First-principles data

[r²SCAN] BaSn(SO4)2 [P-3]: DOS effective mass m_d* of the conduction band = 6.0 m_e, 300 K effective density of conduction-band states N_C = 3.7e+20 cm⁻³, energy separation between the two lowest conduction bands = 0.56 eV, hole eff. mass = 5.5 m_e, m*_DOS,h = 7.6 m_e, valence band effective density of states N_v at 300 K = 5.2e+20 cm⁻³
[r2SCAN+U] KLi2MoF6 [C2]: DOS effective mass m_d* of the conduction band = 0.41 m_e, 300 K effective density of conduction-band states N_C = 6.5e+18 cm⁻³, gap to the next-higher conduction band in the same spin channel = 0.66 eV, opposite-spin CB edge relative to the overall CB minimum = 0.23 eV, hole eff. mass = 22 m_e, m*_DOS,h = 21 m_e
[r²SCAN] Sr4Cu2WMoO12 [#83]: DOS effective mass m_d* of the conduction band = 3.3 m_e, 300 K effective density of conduction-band states N_C = 1.5e+20 cm⁻³, gap to the next-higher conduction band in the same spin channel = 0.14 eV, hole eff. mass = 1.2 m_e, m*_DOS,h = 4.0 m_e, valence band effective density of states N_v at 300 K = 2e+20 cm⁻³
[r²SCAN] strontium iridium fluoride (SrIrF5) [#15]: DOS effective mass m_d* of the conduction band = 6.4 m_e, 300 K effective density of conduction-band states N_C = 4.1e+20 cm⁻³, energy separation between the two lowest conduction bands = 1.36 eV, hole eff. mass = 4.8 m_e, m*_DOS,h = 9.6 m_e, valence band effective density of states N_v at 300 K = 7.5e+20 cm⁻³